DFT results

cubic zinc-blende Al0.67Sc0.33N with 2.08% of the cations substituted by Gd, no applied stress, one SQS realization with cell contents Al31Sc16GdN48 / r2SCAN+rVV10 / effective coordination of N atoms: 3.8 / mean interatomic distance from N to its bonded neighbors: 1.956 angstrom
a-In–Ga–Zn–O with cation ratio In:Ga:Zn = 3:2:1, In atom (bonded to 6 O; 2.78 Å from the defect) at interstitial H (charge +1; as a hydroxyl; nearest metals In at 2.6 Å, Ga at 2.6 Å, In at 2.8 Å, In at 3.1 Å and In at 3.1 Å) / DFT (r2SCAN) (remark: not checked against measurements; a learned potential made the glass; includes a lasting rearrangement of the glass; without the cell's charged background, about 0.2 eV higher per unit of positive charge; with the core hole its sign may differ) / initial-state ΔBE(In 1s) vs. the In mean in the defect-free film: -0.05 eV / ΔE_B(In 1s, initial state) with respect to the same site in the defect-free cell: -0.20 eV
diamond cubic Si [Fd-3m], Al on Si's site next to In on Si's site, charge -1, spin 1/2, about C3v symmetry, nucleus: Al with 3 Si at 2.39 to 2.40 Å and 1 In at 2.71 Å, part of the defect and with the most spin / PBEsol on HSE06 geometries / e²qQ/h of ²⁷Al: 11.6 MHz / ∫(ρ↑ − ρ↓) dV over the atom's Voronoi cell: 0.229 electrons
V_O with added F near the a-SiO2/a-InGaZnO4 interface (model 2), in the amorphous SiO2, 5.7 Å away from interface 1 / HISS (remark: one site in one model; shallow levels aren't counted) / Fermi-level-independent charge state in the band gap of amorphous InGaZnO4: 1 e
non-crystalline Si2N2O, one Ar atom, at one cell's bottleneck, in a ring of 5 Si, 4 N and 1 O atoms, centred 2.05 Å from the nearest atom of the undisturbed glass, closest contact Ar to Si 2.43 Å, at the transition state / r2SCAN+rVV10 (remark: a learned potential made the glass) / harmonic vibrational frequency of the guest's highest mode with the glass atoms frozen: 380 1/cm / 2nd highest harmonic frequency from the guest-only partial Hessian: 300 1/cm
bond scission of adsorbed SiHF3 that gives SiHF2* and F* on molybdenum (111) / rev-vdW-DF2 (remark: it probably has a faster way to split; the saddle is mainly another motion than the bond's breaking) / Si-F bond length in the transition state (breaking bond): 1.63 angstrom / ν_imag of the transition state (magnitude, slab frozen): 146 1/cm / q_Bader(ads) at the TS: -0.30 e / E_ZPE(TS) − E_ZPE(IS): -0.03 eV
clean amorphous HfO2 surface, etch step *Hf + *OH + HBr(g) → *Hf-Br + H2O(g) (HBr turning OH into H2O; once the site has reacted with 1 HBr), surface area of 1.19 nm² per cell / HSE06-D3(BJ)//r2SCAN+rVV10 (remark: not checked against measurements; one patch of a glass that a learned potential made; the barrier may be largely the molecule's release from another site) / intrinsic activation energy (relative to the adsorbed reactant): 1.45 eV / transition-state energy relative to the separated reactants: 0.69 eV / E_TS − E_products(ads): 0.75 eV
4H-SiC(0001), with one OH on each top Si atom, reaction O-H* + Hf(NMe2)4 → O-Hf(NMe2)3* + HNMe2 (first ligand exchange), A = 0.98 nm² per surface cell / HSE06-D3(BJ)//r2SCAN+rVV10 (remark: not checked against measurements; includes a rearrangement after desorption; on the hexagonally stacked one of this polytype's two terraces; other bonds change too) / product desorption energy: -0.57 eV
elementary step CCH2CHCH(O)CHC* + * → CHCH(O)CHC* + CH2C* on Ru(0001) / optB88-vdW//rev-vdW-DF2 (remark: the same calculation in rev-vdW-DF2 missed its lab check) / activation energy (E_a) relative to the adsorbed reactant state: 0.73 eV
adsorbed CH3CH2C(O)CHCHCHCH on Ni(111) / optB88-vdW//rev-vdW-DF2 (remark: the same calculation in rev-vdW-DF2 missed its lab check) / formation energy referenced to gas-phase CH4, H2O and H2: 5.90 eV
one Zn atom on free-standing monolayer 1H-WS2 with two neighbouring empty S columns, where it lands, in a periodic sheet of 77 atoms / r2SCAN+rVV10 / top filled electronic level, measured from the vacuum level on the side where the atom sits: -5.53 eV / E_LUMO − E_vac (atom side): -4.76 eV
an adlayer of (CH3)3CN on Si-terminated tetragonal MoSi2(112), 1.65 nm² cell / r2SCAN+rVV10//rev-vdW-DF2 (remark: not checked against measurements; the surface itself rearranges) / average formation energy ΔE_form per adsorbed species at 4.2 adsorbates/nm², with gaseous CH4, NH3 and H2 as references: 3.01 eV
B-Nb2O5 [C2/c], F on O's site, on the 8f site with 2 Nb neighbours at a mean 1.94 Å, in the growth that favours it most, with chemical potentials relative to the elements of -3.88 eV for F and -3.19 eV for O / r2SCAN with HSE06 band edges (remark: not checked against measurements) / formation energy E_f of the defect with charge +1 for a Fermi level at the top of the valence band: -3.27 eV / formation energy ΔE_f with the Fermi level at the center of the bandgap: -1.24 eV
InGaZnO4 [P2/m], antisite Zn on the Ga sublattice, Ga and Zn ordered in rows, charge 0, spin 1/2, about Cs symmetry, nucleus: In with 6 O at 2.15 to 2.25 Å, 3.15 Å from the atom with the most spin / PBEsol on HSE06 geometries / C_Q(¹¹⁵In): 186 MHz / ∫(ρ↑ − ρ↓) dV over the atom's Voronoi cell: -0.001 electrons
gas-phase dissociative ionization e⁻ + InMe(OH2) → InMe + H2O⁺ + 2 e⁻ / PBE0-D3(BJ)//ωB97X-D3(BJ) (remark: not checked against measurements) / 0 K thermochemical limit for the reaction: 12.62 eV
gas-phase F-loss channel [NbF5]⁺ → [NbF4]⁺ + F / ωB97M-V//ωB97X-D3(BJ) (remark: not checked against measurements) / ΔE_diss(0 K): 0.26 eV
a-In–Ga–Zn–O with cation ratio In:Ga:Zn = 4:2:3, In atom (neighbours O at 2.06, 2.17, 2.18 and 2.31 Å; nearest metal Zn at 3.01 Å; 2.12 Å from the defect) with the most spin in its sphere at an O vacancy (charge +1; the missing O was bonded to 3 In and 1 Zn; nearest metals Zn at 2.0 Å, In at 2.1 Å, In at 2.5 Å, In at 3.0 Å and Zn at 3.6 Å) / DFT (r2SCAN) (remark: not checked against measurements; a learned potential made the glass; it may ionize in a larger cell; this method's Ga and In couplings were 30 to 70% too small in two measured radicals; the isotropic part lacks core polarization; this form is never the stable one in HSE06) / isotropic hyperfine parameter a for In-115: 2397 MHz / weakest principal hyperfine coupling to the indium-115 nucleus: 2352 MHz / principal value of A(¹¹⁵In) with the second-largest magnitude: 2356 MHz / ¹¹⁵In A-tensor principal value (largest by absolute value): 2484 MHz
bare W(110), reaction [C4H10O3P]H* + Mo(NtBu)2(NMe2)2 → [C4H10O3P]Mo(NtBu)2(NMe2)* + HNMe2 (Mo(NtBu)2(NMe2)2 = bis(tert-butylimido)bis(dimethylamido)molybdenum) at a full inhibitor layer of butylphosphonic acid (bound by BuPO3H2 → PC4H10O3* + ½ H2; 5.4 per nm²), less one molecule per cell,, 1.48 nm² cell / rev-vdW-DF2//r2SCAN+rVV10 (remark: not checked against measurements; from a constrained structure, not a true saddle; other bonds change too; the reference layer relaxed to a lower form; the top may be a constrained point on the way into the layer) / transition-state energy relative to the separated reactants: 0.52 eV / E_a from the adsorbed state: 1.12 eV
CuAl2 [I4/mcm], W diffusion by exchange with a vacancy, occupying the Al lattice site, associated with a missing Al atom / optB86b-vdW on r2SCAN geometries (remark: not checked against measurements) / E_b(solute–vacancy), with E_b > 0 for attraction: 0.25 eV
Σ51 (117)[1-10] symmetric tilt grain boundary in rock-salt TiN / DFT (r2SCAN) / minimum N-N distance: 2.81 angstrom / shortest nitrogen-titanium distance: 1.86 angstrom / minimum Ti-Ti distance: 2.84 angstrom
intermediate in the aqueous cleavage of the Si-C bond of Si(OH)3-C2H5 (a cluster model of a low-k film, as made or after a plasma) by HF, 3 further explicit waters, etchant at 1 mol/L, associative path; at this point: adduct / ωB97M-V/SMD//B3LYP-D4 / Si-C WBO (bond to leaving group): 0.74 / partial charge on the central Si from IAO population analysis: 1.82 e / net atomic charge of the leaving C from IAO population analysis: -0.73 e / Wiberg bond order of the new Si–F bond: 0.44
first transition state in the aqueous cleavage of the Ge-F bond of [GeF5-F]²⁻ by acid hydrolysis with H3O⁺, 3 further explicit waters, etchant at 1 mol/L, dissociative path; at this point: Ge-F breaks and H transfer / B3LYP-D4/C-PCM / length of the Ge–F bond to the leaving group: 3.245 angstrom / imaginary frequency (absolute value): 52 1/cm
wurtzite CoO(0001) with 5.7 bridging OH per nm² (a model of native cobalt oxide), reaction O-H* + Ru(dmbd)(CO)3 → O-Ru(CO)3(dmbd·H)* (Ru(dmbd)(CO)3 = tricarbonyl(2,3-dimethylbutadiene)ruthenium), A = 1.40 nm² per cell / optB88-vdW//r2SCAN+rVV10 (remark: not checked against measurements; this method nearly closes the oxide's gap) / reaction energy with the products still adsorbed and the surface annealed, referenced to the separated reactants: -0.84 eV
O interstitial in an electrode/dielectric/electrode stack of (010)-oriented monoclinic ZrO2 between TiN(001), at interface 2, 2.1 Å away from the last atomic plane of the electrode, 9.2×10¹³ cm⁻² / LAK (remark: one site in one model; the defect moves or rebonds away from this site) / number of electrons transferred from the defect to the electrode (Bader): -0.61 / Bader charge on O: -1.39 e